Simulation summary

Task: estimate the r2SCAN on r2SCAN+rVV10 geometries result for a free-standing (112)-oriented anatase TiO₂ film (I41/amd, 6 cation layers thick) (uncapped, lattice free to relax in plane, pre-relaxation areas) (remark: not checked against measurements; these methods wrongly put other TiO2 phases below rutile).
Answer: ΔE vs. bulk rutile (P42/mnm) 253.7 meV per cation and energy of the bulk counterpart above bulk rutile (P42/mnm) -42.5 meV per cation